First-principles data

We ran r²SCAN+rVV10 on the (211) surface of Pd2HgPb (space group Fm-3m) and found that its surface energy is 1.02 J/m2.
We ran r²SCAN on NiB4N4 (space group Pmm2) (remark: the magnetic order is undecided) and found that its net moment is 0.05 μB/atom.
When NiNb2O6 (space group P4_2/mnm) is calculated with spin-polarised G₀W₀@r²SCAN (with r²SCAN+U's spin-orbit coupling added), the splitting of the conduction edge between the spins by G0W0 from r2SCAN with spin-orbit coupling is 0.00 eV, the band gap by G0W0 from r2SCAN with spin-orbit coupling is 2.90 eV and the margin from the conduction edge up to the lowest empty d level by G0W0 from r2SCAN with spin-orbit coupling is 0.00 eV.
We ran r²SCAN+rVV10 on Cd2Ga3P3Se2 (space group P21) and found that its energy of formation is -0.54 eV/atom.
When Ti2GeO5 (space group Imma) is calculated with r²SCAN+U, the volume is 11.9 Å³/atom.
We ran r²SCAN+rVV10 on Rb5K4Pt2C4I5 (space group C2) and found that its net moment is 0.00 μB/atom.
When Ni2Fe2O5 (space group C2/m) is calculated with r²SCAN+U, the largest atomic moment is 3.92 μB, the magnetisation is 0.00 T and the lead of parallel spins over the best other order is -164 meV per magnetic atom.
When La2MgAl (space group Fm-3m) is calculated with r²SCAN, the shear modulus is 26 GPa and the Young's modulus is 65 GPa.
We ran r²SCAN on RbCr3O8 (space group C2/m) and found that its energy of formation is -2.07 eV/atom.
When SrAcFeTaO6 (space group P2_1) is calculated with r²SCAN+U, the energy to give off O2 is 6.78 eV per molecule and the mass that the first step gives off as O2 is 2.5 %.
When K3Ni2SbO6 (space group C2/m) is calculated with r²SCAN+rVV10, the volume is 12.6 Å³/atom.
When YCoHfN3 (space group Cm) is calculated with r²SCAN, the energy of formation is -1.23 eV/atom.
We ran r²SCAN on LaFeRuGe2 (space group I-4m2) (no spin) and found that its volume is 18.1 Å³/atom.
We ran r²SCAN on Ag2PdO2 (space group Immm) and found that its calculated band gap is 0.26 eV.
We ran r²SCAN on GdV (space group P4/nmm) and found that its volume is 23.7 Å³/atom.
When the (10-10) facet of WB4 (space group P6_3/mmc) is calculated with r²SCAN, the work function is 5.37 eV.